YTaPt6 (P4/mmm); r²SCAN; D(EF) 0.13 per eV per atom
La2AgZn7 (P-4m2); r²SCAN; D(EF) 0.77 per eV per atom